Computed values

DFT (PBEsol) predicts that HfNbCN (P3m1) has a cell volume per atom of 11.2 A^3/atom.

r²SCAN+rVV10 predicts that a neutral Al vacancy (site 1 of 2) in MnFeAl2 (I-4m2) (36-atom cell) has a density of electronic states g(E) within roughly 0.4 eV on either side of the Fermi level of 0.454 states/eV per atom, a spin polarization near E_F of -52.33 %, a M_tot per cell of 50.06 μ_B and a largest atomic spin magnetic moment of 3.471 μ_B.